First-principles data

Q: What does HISS give for an O-vacancy defect with NH added, near the a-HfO<sub>2</sub>/a-InGaZn<sub>4</sub>O<sub>7</sub> heterointerface (0.2 Å into the amorphous HfO2 from interface 1) (remark: one site in one model; the passivant doesn't stay bonded at the defect; the defect moves or rebonds away from this site; includes a wider rearrangement of the stack; its depth differs with its charge; the same calculation in HSE06 missed its lab check)?
A: The ε(+4/+3) − E<sub>VBM</sub>, a-InGaZn<sub>4</sub>O<sub>7</sub> is 2.00 eV.